DFT results

| formula | symmetry | system | lab value | method | remark | result |
|---|---|---|---|---|---|---|
| Hf3TaNi4 | P4/mmm | - | - | DFT-PBEsol | - | volume per atom 15 Å³ per atom |
| Fe3Al2Ga | P-3m1 | - | - | DFT-PBEsol | - | total magnetic moment per atom 0.3 Bohr magnetons per atom |
| Co5CuAl4 | P4/mmm | at 10 GPa | - | rVV10 | - | density of states N(E) averaged over approximately E_F ± 0.2 eV 0.661 states/eV per atom; spin polarisation of the electronic states near the Fermi level -26.98 %; max. atomic spin moment m_s 0.298 Bohr magnetons |
| rubidium hexafluorotantalate | R-3m | - | - | RPA@r²SCAN | - | formation enthalpy -3.3 eV/atom |
| Mn3B4 | Immm | (010) biaxial strain, ε_∥ = +2%, ε_⊥ = 0 | - | SevenNet-0 (machine-learned potential) | - | strain energy E_s 9.444 meV/atom; direction-averaged in-plane stress σ_ip (positive for tension) 9.107 GPa |
| UNi2Al3 | P6/mmm | - | a = 5.204, c = 4.018 Å | DFT-PBEsol | not the ground state | cell length a 5.126 Å; c lattice constant 3.992 Å; crystallographic density D_x 7.978 g/cc; average nearest-neighbor distance 2.564 Å |
| Cu2CaGeSe4 | I-42m | - | - | TPSSh | - | theoretical E_g (direct) 1.507 eV |
| body-centered cubic argon | - | - | Ar (solid): band gap 14.2 eV (ionization to conduction band bottom) | GW (G0W0@LDA) | - | theoretical energy band gap 13.5 eV |